Calculated properties

At the DD-r2SCAN level, the Vac_Si-Vac_Si associate in Si (μ_tot(q = -1) = 1 μB, μ_tot(q = -2) = 0 μB) (remark: the spin is unsure; may be a broken-symmetry spin state; such barriers missed their lab check, and real ones can be far lower) shows a Marcus capture barrier (electron capture at charge -1) of 0.01 eV and a Marcus capture barrier (hole capture at charge -2) of 0.82 eV.
According to r²SCAN, a Fe_Al center in corundum (Al2O3) (net magnetization 4 μB (q = +1), 5 μB (q = 0), metastable geometry for q = +1) (remark: the carrier changes its orbital on the way; such barriers missed their lab check, and real ones can be far lower) has a Marcus capture barrier (hole capture at charge 0) of 0.01 eV.
At the DD-r2SCAN level, the Vac_O-Sn_Hf associate in monoclinic HfO2 [P2_1/c, no. 14] (O site surrounded by 3 Hf atoms averaging 2.08 Å away, m_tot(q = +2) = 0 μB, m_tot(q = +1) = 1 μB, q = +1 not in its ground-state configuration) (remark: one charge is never the lowest (negative U); such barriers missed their lab check, and real ones can be far lower) shows a Marcus capture barrier (electron capture at charge +2) of 0.18 eV.
At the r²SCAN level, a Rh_i center in 4H-SiC (μ_tot(q = 0) = 1 μB, μ_tot(q = -1) = 0 μB) (remark: other motions may carry the capture; the carrier changes its orbital on the way; such barriers missed their lab check, and real ones can be far lower) shows a Marcus capture barrier (electron capture at charge 0) of 0.17 eV.